{"formula": "Cs2BiAsO4", "sg": "C2", "xc": "PBEsol", "remark": "doubtful", "effective mass of electrons [m₀]": 0.83}
{"formula": "NaLiTa2O6", "sg": "R3, rhombohedral", "case": "+1.5% [1-100] uniaxial strain", "xc": "PBEsol", "remark": "doubtful", "effective mass of electrons [m₀]": 0.84}
{"formula": "Ge3Si5", "sg": "Amm2, orthorhombic", "xc": "PBEsol", "effective mass of electrons [m₀]": 0.33}
{"formula": "ScNbO4", "sg": "P-4m2", "xc": "PBE", "remark": "doubtful", "effective mass of electrons [m₀]": 0.63}
{"formula": "Sn3ZnO4", "sg": "Amm2, orthorhombic", "xc": "PBE+D3(BJ)", "effective mass of electrons [m₀]": 0.38}
{"formula": "SnSiGe2O8", "sg": "P2/m, monoclinic", "case": "under +2.25% shear between [001] and [010]", "xc": "LDA", "effective mass of electrons [m₀]": 0.28}
{"formula": "In2Al2P3As", "sg": "Amm2, orthorhombic", "xc": "PBEsol", "remark": "doubtful", "effective mass of electrons [m₀]": 0.31}
{"formula": "MgSn3O4", "sg": "P4mm, tetragonal", "xc": "rVV10", "effective mass of electrons [m₀]": 0.50}
{"formula": "Ba3Y2O5F2", "sg": "I4/mmm, tetragonal", "case": "fixed Ba3In2O5F2 cell", "xc": "LDA", "effective mass of electrons [m₀]": 0.65}
{"formula": "monoclinic HfO2", "sg": "P21/c", "xc": "PBE", "effective mass of electrons [m₀]": 1.44}
{"formula": "10H-SiC", "sg": "P3m1, trigonal", "case": "ε = +3.6% along [1-100], all other strain components zero", "xc": "GFN1-xTB (tight binding)", "effective mass of electrons [m₀]": 0.62, "lab value": "unstrained SiC (α, P63mc): electron mass = 0.6 m_e (averaged effective mass)"}
{"formula": "W3MoSe6Te2", "sg": "P3m1, trigonal", "case": "(0001) plane strained biaxially by +1.5%, remaining dimensions unchanged", "xc": "LDA", "effective mass of electrons [m₀]": 0.58}